DFT results

* decomposition of NH3* to NH2* + H* over Ru(0001) in the presence of coadsorbed cyclopentadienyl (Cp) at 1.3 nm⁻², 1.59 nm² cell: RPBE//rev-vdW-DF2 (remark: not checked against measurements) reaction energy (each species adsorbed separately) -0.10 eV